First-principles data

With PBEsol, we obtain for Y,W-codoped polar orthorhombic Hf0.5Zr0.5O2 (Pca2₁) with 6.25% Y and 3.12% W on the cation sites (no applied stress, one SQS realization with cell contents Zr15Hf14Y2WO64) (remark: not checked against measurements) an a-axis length of 5.253 angstrom, a unit-cell dimension along the b axis of 5.049 angstrom and a c-axis length of 5.071 angstrom.